BiSbO4 in #141
functional: LDA
reciprocal of the direction-averaged inverse hole effective mass: 0.677 m₀

MnCdS2 in P-4m2
functional: r2SCAN
remark: not the ground state; doubtful
reciprocal of the direction-averaged inverse hole effective mass: 0.837 m₀

alpha-Si3N4 in #159
functional: PBEsol
reciprocal of the direction-averaged inverse hole effective mass: 1.350 m₀

chalcopyrite AgAlTe2, (100) biaxial strain, ε = -3%
functional: mBJ
reciprocal of the direction-averaged inverse hole effective mass: 0.453 m₀

Pb3Ti2SnO9 in #8
functional: r2SCAN
reciprocal of the direction-averaged inverse hole effective mass: 0.665 m₀

Rb2InGaAs2O in #8, external pressure of 4 GPa
functional: r2SCAN-L
remark: doubtful
reciprocal of the direction-averaged inverse hole effective mass: 0.454 m₀

scheelite-type LuVO4 in I41/a
functional: PBEsol
reciprocal of the direction-averaged inverse hole effective mass: 1.999 m₀

Rb2CsNbO4 in #40
functional: vdW-DF2
reciprocal of the direction-averaged inverse hole effective mass: 2.593 m₀

NaNbO3 in #99
functional: r2SCAN
remark: doubtful
reciprocal of the direction-averaged inverse hole effective mass: 1.581 m₀

ZnSiN2 in #160
functional: r2SCAN
reciprocal of the direction-averaged inverse hole effective mass: 0.681 m₀

LiSc2BiO6 in #146, (0001) biaxial strain, ε = -0.75%
functional: BEEF-vdW
remark: doubtful
reciprocal of the direction-averaged inverse hole effective mass: 2.199 m₀

TiGe2O6 in P-31m, on the lattice of ZrGe2O6
functional: TASK
remark: doubtful
reciprocal of the direction-averaged inverse hole effective mass: 1.628 m₀

Sr2TeI2 in R-3m
functional: r2SCAN+D3(BJ)
reciprocal of the direction-averaged inverse hole effective mass: 0.684 m₀
Voigt–Reuss–Hill shear modulus: 9.23 GPa
VRH-averaged elastic modulus E: 23.29 GPa
elastic constant C11: 37.15 GPa
elastic constant C12: 10.03 GPa

C3H3BrN2O3 in #11
functional: SCAN+rVV10
reciprocal of the direction-averaged inverse hole effective mass: 2.604 m₀

LuGeNO2 in #74
functional: r2SCAN
reciprocal of the direction-averaged inverse hole effective mass: 0.730 m₀

KHS in #26
functional: HSE06
remark: doubtful
reciprocal of the direction-averaged inverse hole effective mass: 3.993 m₀

chalcopyrite CuAlSe2 in #122, under biaxial strain of +3% in the (100) plane, other dimensions fixed
functional: r2SCAN
reciprocal of the direction-averaged inverse hole effective mass: 0.486 m₀
E_strained − E_unstrained: 17.59 meV/atom
⟨σ_∥⟩ (tension positive): 4.152 GPa

wurtzite ZnO in #186
functional: r2SCAN
reciprocal of the direction-averaged inverse hole effective mass: 0.566 m₀
observed: hole mass = 0.59 m_e (wurtzite)

InAl2P3 in #12
functional: SCAN
remark: doubtful
reciprocal of the direction-averaged inverse hole effective mass: 0.360 m₀

K2Na2PoS in #129
functional: HSE06
remark: doubtful
reciprocal of the direction-averaged inverse hole effective mass: 0.655 m₀

NaAgZn2F6 in #123
functional: PBEsol
remark: doubtful
reciprocal of the direction-averaged inverse hole effective mass: 1.180 m₀

Sn3Cl4Br2 in #164
functional: LDA
reciprocal of the direction-averaged inverse hole effective mass: 1.610 m₀

ordered AlAs0.75Sb0.25 in #24
functional: vdW-DF3-opt2
reciprocal of the direction-averaged inverse hole effective mass: 0.208 m₀
energy difference ΔE with respect to the P-4m2 ordered configuration: -3.303 meV/atom

ordered Hg0.5Mg0.5Te in #186
functional: PBEsol
remark: doubtful: the gap is so narrow that the bands may be inverted
reciprocal of the direction-averaged inverse hole effective mass: 0.116 m₀